We ran hybrid DFT (HSE06) on LiN2P in #122 and found that its K_HSE06 is 148 GPa, its modulus of rigidity from HSE06 is 109 GPa and its elastic modulus E at the HSE06 level is 262 GPa.

When Mg2O4Zr in #95 is calculated with DFT (r2SCAN), the total magnetic moment per atom is 0.0 Bohr magnetons per atom.